With r²SCAN, we obtain for TbNiZn in P-62m a heat of formation of -0.4 eV/atom.